{"formula": "trigonal NiPd₄Co₅", "sg": "P3m1", "xc": "LDA", "theoretical band gap [eV]": 0.00}
{"formula": "orthorhombic CuAg₂AsSe₄", "sg": "Aem2", "xc": "LDA", "remark": "doubtful: it includes the strain energy of another functional's geometry", "energy relative to the I-4 order [meV/atom]": 42.32}
{"formula": "tetragonal InIr₄Ca₂Ge₃", "sg": "P4̄m2", "case": "-3.6% [001] uniaxial strain, lateral dimensions fixed", "xc": "HISS", "theoretical band gap [eV]": 0.00}
{"formula": "tetragonal Ag₂Pd₅Te", "sg": "I4mm", "case": "uniaxially strained by -1.2% along [001]", "xc": "r²SCAN", "mean transverse strain [%]": 0.597}